First-principles data

[r2SCAN+rVV10] SiSe (space group Pnma): mean atomic volume = 21.9 Å³/atom
[r2SCANh] PtSe (space group P42/mmc): net magnetic moment μ = 0.00 Bohr magnetons per atom
[LDA] (221̄) Hf₅N₂ surface (space group C2/c): vacuum work function = 4.14 eV
[r2SCAN+U, scaled to measurement] Cu₂Cd₃Cl₈ (space group C2/m): Mn²⁺ emission energy (r2SCAN+U) = 1.88 eV